Compound & Symmetry & System & Theory & Result \\
\hline
Ga$_3$P$_2$Sb & I$\bar{4}$m2 & (110) plane strained biaxially by -4.5% & GGA-PBEsol & a 3.999 Å; unit-cell parameter c 16.20 Å; density 5.056 g cm⁻³; avg. NN distance r$_{NN}$ 2.385 Å; minimum first-shell coordination distance d$_{min}$ of Ga 2.354 Å; largest Ga–ligand distance in the first coordination shell 2.538 Å \\
AlGaZnO$_4$ & Imma & (100) plane strained biaxially by +4.5% & r²SCAN & a 5.616 Å; b lattice parameter 6.108 Å; unit-cell parameter c 8.603 Å; density 5.088 g cm⁻³; avg. NN distance r$_{NN}$ 1.967 Å; minimum first-shell coordination distance d$_{min}$ of O 1.932 Å \\
NiCo$_2$Ti & R$\bar{3}$m & - & GGA-PBE & a 5.102 Å; unit-cell parameter c 18.65 Å \\
Ca$_3$AsSb & Pmm2 & - & GGA-PBE & a 4.793 Å; b lattice parameter 5.288 Å; unit-cell parameter c 7.237 Å; density 2.869 g cm⁻³; avg. NN distance r$_{NN}$ 3.005 Å; minimum first-shell coordination distance d$_{min}$ of As 2.947 Å \\
CoLiCsF$_4$ & P4/mmm & at p = 3 GPa & r²SCAN & a 3.976 Å; unit-cell parameter c 6.639 Å; density 4.347 g cm⁻³; avg. NN distance r$_{NN}$ 2.128 Å; minimum first-shell coordination distance d$_{min}$ of Cs 3.136 Å; largest Cs–ligand distance in the first coordination shell 3.320 Å \\
Zr2TaNbN4 & Pmm2 & +2% biaxial strain in the (001) plane & r²SCAN & a 3.126 Å; b lattice parameter 5.643 Å; unit-cell parameter c 5.271 Å; density 9.149 g cm⁻³; avg. NN distance r$_{NN}$ 2.237 Å; minimum first-shell coordination distance d$_{min}$ of N 2.205 Å \\
Mn$_8$Nd$_5$Er$_2$Si$_{10}$ & Cmmm & - & GGA-PBE & a 6.856 Å; b lattice parameter 31.69 Å; unit-cell parameter c 4.165 Å \\
VNb$_2$Ba$_3$O$_9$ & P$\bar{3}$m1 & - & PBE+U & a 5.853 Å; unit-cell parameter c 7.187 Å \\